Computed values

Compound; Space group; System; Theory; Workfunction [eV]
(100)-oriented orthorhombic intermetallic AuCu5 surface; Cmmm, no. 65; 5.5 Å thin film; r2SCAN meta-GGA; 4.68